compound  space group  case  functional  result  lab value
USb  Fm-3m  -  r2SCAN  density of states within about 0.2 eV of the Fermi level 1.072 states/eV per atom; mean Fermi velocity 1.460 10⁵ m/s; spin polarisation near the Fermi level 83.81 %; largest spin moment on one atom 2.736 μB  ordered moment 2.82 μB (for U, antiferromagnetic)
dihafnium nitride  I4_1/amd, no. 141  uniaxially strained by +2.4% along [110]  r2SCAN  volume 15.6 Å³ per atom  -